Within r2SCAN, MgZrCuAu (F-43m) is found to have a closest Mg–Au contact distance of 2.83 Å, a closest Mg–Cu contact distance of 2.83 Å and a closest Zr–Cu contact distance of 2.83 Å.

Bi2Ti3(PO4)6 (R3) was studied in r2SCAN, where its E_hull equals 66 meV atom⁻¹, its energy of cohesion equals 5.54 eV per atom, its mass density equals 4.08 g/cm^3 and its ΔEf with SOC equals -2.447 eV per atom.

Within r2SCAN, BaCa2 (C2/m) is found to have a volume of 50.4 Å^3/atom.

Within r2SCAN, Cu7Au3Ga4 (C2/m) is found to have a DOS at EF of 0.28 per eV per atom.

Within r²SCAN+U, YbCo4O8 (C2/m) is found to have an average atomic basin volume of ytterbium from Bader analysis of 13.2 Å3, an average atomic basin volume of cobalt from Bader analysis of 7.0 Å3 and an average atomic basin volume of oxygen from Bader analysis of 12.6 Å3.

SrCa2Ir (Pnma) was studied in r2SCAN, where its principal EFG component Vzz at the Sr site equals 5.80 ×10²¹ V/m², its electric field gradient asymmetry η at the strontium nucleus equals 0.76, its absolute value of eQV_zz/h at the strontium nucleus equals 42.8 MHz, its highest Sr NQR frequency equals 6.79 MHz, its principal EFG component Vzz at the Ca site equals 3.18 ×10²¹ V/m² and its electric field gradient asymmetry η at the calcium nucleus equals 0.33.

Within r²SCAN+rVV10, Cs5N2I4 (P2/m) is found to have a principal EFG component Vzz at the N site of 9.57 ×10²¹ V/m², an electric field gradient asymmetry η at the nitrogen nucleus of 0.12, an absolute value of eQV_zz/h at the nitrogen nucleus of 4.73 MHz and a highest N NQR frequency of 3.69 MHz.

Ba3MoO6 (C2/m) was studied in r2SCAN, where its Pugh's ductility index (B/G) equals 4.32, its vl equals 4.66 km s⁻¹, its speed of sound (transverse waves) equals 1.96 km s⁻¹, its average sound velocity equals 2.22 km s⁻¹, its Debye temperature θD equals 257 K and its minimum lattice contribution to the thermal conductivity equals 0.73 W/mK.

MgPdCuIn (F-43m) was studied in r2SCAN, where its ΔHf equals -0.40 eV per atom.

Hf3NiPd3As4 (Pm) was studied in r2SCAN, where its principal EFG component Vzz at the Ni site equals 1.20 ×10²¹ V/m², its electric field gradient asymmetry η at the nickel nucleus equals 0.32, its absolute value of eQV_zz/h at the nickel nucleus equals 4.69 MHz and its highest Ni NQR frequency equals 2.39 MHz.

K2Sb(SO4)F3 (P2_12_12_1) was studied in r2SCAN, where its electron effective mass equals 4.10 mₑ.

Within r²SCAN+U, iron antimonate (I-4m2) is found to have an electron mass m* in the basal (ab) plane of 0.52 mₑ and an effective electron mass in the c direction of 0.73 mₑ.

Within r2SCAN, SrLaTa2O3N3 (P1) is found to have a valence-band separation Ev1 − Ev2 of 0.49 eV.

Ge2SbO6 (C2/c) was studied in r2SCAN, where its volume equals 14.0 Å^3/atom.

CaHfIr2 (P4/mmm) was studied in r2SCAN, where its n(Hf 5d) per atom summed over filled states equals 3.0, its centre of gravity of the occupied Hf 5d states with respect to the Fermi energy equals -3.45 eV, its n(Ir 5d) per atom summed over filled states equals 8.2 and its centre of gravity of the occupied Ir 5d states with respect to the Fermi energy equals -2.64 eV.

Within r²SCAN+rVV10, C15H12Br2O (Cc) is found to have a linear pressure coefficient of Eg of -67.3 meV/GPa, a calculated change in band gap per unit volumetric strain of 0.76 eV, a calculated dE_g^dir/d ln V of 0.55 eV and a K of 11.3 GPa.

Rb4KCu3F12 (I4/mmm) was studied in r²SCAN shifted to the HSE06 gap, where its real part of the refractive index at 589 nm with the electric field perpendicular to c equals 3.85 and its refractive index at 589 nm for light polarized along c equals 1.74.

KUVCl6 (P-31c) was studied in r²SCAN+U+rVV10, where its electron effective mass equals 9.90 mₑ.

Within HSE06, Ca2RhAgC (P4/mmm) is found to have a calculated band gap of 0.00 eV.

AgMnHF6 (P1) was studied in r²SCAN + spin-orbit coupling, where its orbital moment per Ag atom for M ∥ [1 −0.51 0.39] equals 0.050 Bohr magnetons, its orbital moment per Mn atom for M ∥ [1 −0.51 0.39] equals -0.021 Bohr magnetons, its orbital moment per Ag atom for M ∥ [0.65 1 0.86] equals 0.055 Bohr magnetons and its orbital moment per Mn atom for M ∥ [0.65 1 0.86] equals -0.016 Bohr magnetons.

Within r²SCAN+rVV10, Cs6OS2 (P21/c) is found to have a m*_DOS (electrons) of 0.45 mₑ, a 300 K effective density of conduction-band states NC of 7.6e+18 cm⁻³, a gap to the next-higher conduction band of 0.34 eV, an effective mass of a hole (m*h) of 3.6 mₑ, a hole DOS mass mdh of 8.3 mₑ and an effective DOS Nv (T = 300 K) of 6e+20 cm⁻³.

LuMn2Ge2 (I4/mmm) was studied in r2SCAN, where its ΔHf equals -0.50 eV per atom.

Eu2Ge2Se5 (P21/c) was studied in HSE06, where its calculated minimum direct energy gap equals 1.42 eV.

formicaite (calcium formate) was studied in r²SCAN+rVV10, where its incompressibility equals 37 GPa.

Within r²SCAN+rVV10 shifted to the HSE06 gap, Cs2NaGaCl6 (P-3m1) is found to have an absorption threshold for vertical transitions at α = 1 μm⁻¹ of 5.08 eV, a calculated excess of the optical onset over the energy gap of 0.27 eV, an absorption threshold for vertical transitions at α = 10 μm⁻¹ of 5.67 eV, an optical absorption coefficient for vertical transitions at a wavelength of 589 nm of 0.00 per μm and an ideal solar cell efficiency for a 0.5 μm thick absorber with direct absorption only of 0.0 %.

CrTa3S6 (P6322) was studied in r2SCAN, where its elastic tensor component C11 equals 229 GPa, its elastic tensor component C12 equals 56.8 GPa, its elastic tensor component C13 equals 37.2 GPa, its elastic tensor component C33 equals 137 GPa and its elastic tensor component C44 equals 67.5 GPa.

Within r2SCAN, La2CuSn2 (C2/m) is found to have a ΔHf of -0.73 eV per atom.

BaSr3Ca9 (Cc) was studied in r2SCAN, where its average atomic basin volume of barium from Bader analysis equals 44.5 Å3, its average atomic basin volume of strontium from Bader analysis equals 37.2 Å3 and its average atomic basin volume of calcium from Bader analysis equals 52.1 Å3.

pseudobrookite-type cobalt dititanate was studied in r²SCAN+U, where its b-axis hole mass mh,b equals 1.8 mₑ, its hole effective mass along the a axis equals 2.8 mₑ and its effective mass of holes in the c direction equals 5.5 mₑ.

ordered SrGa3.5Al0.5 (P-4m2) was studied in r2SCAN, where its elastic tensor component C11 equals 92.2 GPa, its elastic tensor component C12 equals 46.7 GPa, its elastic tensor component C13 equals 30.9 GPa, its elastic tensor component C33 equals 128 GPa, its elastic tensor component C44 equals 30.9 GPa and its elastic tensor component C66 equals 35.6 GPa.

Within r²SCAN+U, La7AgMn8O24 (Pm-3m) is found to have a n(Mn 3d) per atom summed over filled states of 4.9, a centre of gravity of the occupied Mn 3d states with respect to the Fermi energy of -4.67 eV, a n(O 2p) per atom summed over filled states of 4.9 and a centre of gravity of the occupied O 2p states with respect to the Fermi energy of -4.25 eV.

C14H14CoO7 (C2/c) was studied in r²SCAN+rVV10, where its energy separation to the next valence band of the same spin equals 0.18 eV.